Calculated properties

1. thermal ALD of Mo on Mo(321) from MoCl5, then O2, then H2, doses: 10 Pa for 2 s then 100 Pa for 10 s then 100 Pa for 10 s, with 5 s purges: a mean-field microkinetic model on RPBE//rev-vdW-DF2 (worse than guessing on published processes) (remark: this model missed its lab check; every site acts as a step edge in the model; saturation is unsure, as dense layers rebuild the surface; no growth of Mo, with solid Mo4O11 favoured; that may be false, as this functional puts deposition too far uphill) net Mo gain per ALD cycle at a substrate temperature of 400 °C -0.018 atoms/nm²
2. MoSi₂ deposited by thermal ALD (MoF₅ pulse, then SiH₃Cl pulse) on Mo/Si-terminated tetragonal MoSi₂(110), doses: 10 Pa for 2 s then 100 Pa for 10 s, with 5 s purges: a mean-field microkinetic model on rev-vdW-DF2 (worse than guessing on published processes) (remark: this model missed its lab check; growth from the precursor alone may be false; some by-products' volatility is assumed; no growth of MoSi2; that may be false, as this functional puts deposition too far uphill; the outcome rests on a by-product's vapour pressure, which is very unsure) net Mo gain per ALD cycle at a substrate temperature of 100 °C 0.065 atoms/nm², net Si gain per ALD cycle at a substrate temperature of 100 °C 0.13 atoms/nm²
3. thermal MoCl₄/NH₃ ALD of Mo₂N on β-Mo₂N(001) with Mo/N termination, doses: 10 Pa for 2 s then 100 Pa for 10 s, with 5 s purges: a mean-field microkinetic model on RPBE//rev-vdW-DF2 (worse than guessing on published processes) (remark: this model missed its lab check; the model lacks some of a nitride's states, so a lack of growth may be false; saturation is unsure, as dense layers rebuild the surface; no growth of Mo2N; that may be false, as this functional puts deposition too far uphill) net Mo gain per ALD cycle at a substrate temperature of 100 °C 0.00 atoms/nm², net N gain per ALD cycle at a substrate temperature of 100 °C 0.00 atoms/nm², net Mo gain per ALD cycle at a substrate temperature of 200 °C 0.00 atoms/nm², net N gain per ALD cycle at a substrate temperature of 200 °C 0.00 atoms/nm², net Mo gain per ALD cycle at a substrate temperature of 300 °C 0.00 atoms/nm², net N gain per ALD cycle at a substrate temperature of 300 °C 0.017 atoms/nm²